Calculated properties

[r2SCAN] NdRh3C (Pm-3m), +1.5% (001) biaxial strain, out-of-plane dimension fixed (remark: doubtful): density of states within about 0.2 eV of the Fermi level = 0.159 states/eV per atom
[PBE] γ-platinum dibismuthide: density of states within about 0.2 eV of the Fermi level = 0.390 states/eV per atom
[PBE] FeIr3Ni3Ge (P4mm) (remark: not the ground state): density of states within about 0.2 eV of the Fermi level = 0.996 states/eV per atom, spin polarisation near the Fermi level = 3.88 %, largest spin moment on one atom = 2.720 μB
[r2SCAN+D3(BJ)] β-elemental tin (I41/amd), under biaxial strain of +0.5% in the (110) plane: density of states within about 0.2 eV of the Fermi level = 0.438 states/eV per atom, mean Fermi velocity = 13.44 10⁵ m/s
[PBEsol] tantalum(III) nitride (P63/mmc), at the lattice parameters of MoN: density of states within about 0.2 eV of the Fermi level = 0.264 states/eV per atom, mean Fermi velocity = 4.976 10⁵ m/s
[RPBE] cobalt zirconium hexafluoride (Fm-3m), at the lattice parameters of CrZrF6: density of states within about 0.2 eV of the Fermi level = 0.924 states/eV per atom, spin polarisation near the Fermi level = -100 %, largest spin moment on one atom = 2.728 μB
[RPBE] CdSnO2 (P4/nmm): density of states within about 0.2 eV of the Fermi level = 0.193 states/eV per atom
[PBEsol] La3InC (Pm-3m): density of states within about 0.2 eV of the Fermi level = 0.730 states/eV per atom
[GFN1-xTB (tight binding)] Ti3SeS2 (P-6m2), -1% [0001] uniaxial strain: density of states within about 0.2 eV of the Fermi level = 2.626 states/eV per atom, energy relative to the unstrained cell = 1.469 meV/atom, uniaxial stress, positive in tension = -1.194 GPa
[LDA] AuAsSSe (Amm2), P = 1 GPa: density of states within about 0.2 eV of the Fermi level = 0.233 states/eV per atom, mean Fermi velocity = 6.204 10⁵ m/s
[PBE+SOC] ZrTiSi2 (P21/m): density of states within about 0.2 eV of the Fermi level = 0.306 states/eV per atom
[MS2] FeBi2Se4, two-dimensional crystal: density of states within about 0.2 eV of the Fermi level = 0.396 states/eV per atom, spin polarisation near the Fermi level = -73.34 %, largest spin moment on one atom = 3.263 μB
[LDA] L12 MnZn3 (Pm-3m) (remark: not the ground state): density of states within about 0.2 eV of the Fermi level = 0.462 states/eV per atom, mean Fermi velocity = 4.022 10⁵ m/s, spin polarisation near the Fermi level = 13.84 %, largest spin moment on one atom = 1.828 μB; vs expt.: MnZn3 (α): ordered moment = 2.5 μB (for Mn, neutron diffraction)
[r2SCAN] Re2SeTe3 (P3m1), P = 6 GPa: density of states within about 0.2 eV of the Fermi level = 0.676 states/eV per atom
[PBE+D3(BJ)] MoReS4 (Pm), under biaxial strain of +3% in the (001) plane (remark: doubtful: the average over energy may be far from the value at the Fermi level itself, and can even change the other way): density of states within about 0.2 eV of the Fermi level = 0.553 states/eV per atom
[PW91] CeLaFe2Pb2 (P4mm) (remark: doubtful): density of states within about 0.2 eV of the Fermi level = 1.811 states/eV per atom, spin polarisation near the Fermi level = -49.57 %, largest spin moment on one atom = 1.875 μB
[rSCAN] LaSbRu2O6 (R3): density of states within about 0.2 eV of the Fermi level = 0.627 states/eV per atom
[LDA] InLiO (P4/mmm), under biaxial strain of -0.8% in the (110) plane: density of states within about 0.2 eV of the Fermi level = 0.148 states/eV per atom, energy relative to the unstrained cell = 1.209 meV/atom, mean in-plane stress, positive in tension = -1.594 GPa
[PBEsol] AuCu3-type ScIn3: density of states within about 0.2 eV of the Fermi level = 0.514 states/eV per atom, mean Fermi velocity = 5.755 10⁵ m/s
[PBE] NaW7 (P-4m2), +3% (110) biaxial strain, out-of-plane dimension fixed: density of states within about 0.2 eV of the Fermi level = 0.677 states/eV per atom, mean in-plane stress, positive in tension = 12.53 GPa
[PBEsol] AuLi2F3 (I4/mmm): density of states within about 0.2 eV of the Fermi level = 0.123 states/eV per atom
[PBEsol] Sn2Al5 (I4/mmm): density of states within about 0.2 eV of the Fermi level = 0.440 states/eV per atom
[r2SCAN] Pd3CuSn4 (P-3m1): density of states within about 0.2 eV of the Fermi level = 0.366 states/eV per atom
[PBE] B2 NiTi: density of states within about 0.2 eV of the Fermi level = 1.415 states/eV per atom, mean Fermi velocity = 3.336 10⁵ m/s